{"compound": "Li2MnRhP2", "space_group": "P4/nmm", "method": "r2SCAN", "crystallographic density D_x [g cm⁻³]": 4.20, "cohesion energy [eV/atom]": 3.88, "density of states at the Fermi energy [per eV per atom]": 0.436}
{"compound": "MnFeO(AsO4)", "space_group": "C2/c", "method": "r²SCAN+U", "highest magnetic moment on any atom [μB]": 4.22, "μ_0M_s [T]": 0.00, "E(lowest non-FM order) − E(FM) [meV per magnetic atom]": -89.8}
{"compound": "cesium lithium tungstate", "space_group": "F-43m, #216", "method": "HSE06", "magnetic moment [μB per atom]": 0.00}
{"compound": "CH2NCl5", "space_group": "P21/m", "method": "r²SCAN+D4", "formation energy from the elements [eV/atom]": -0.28}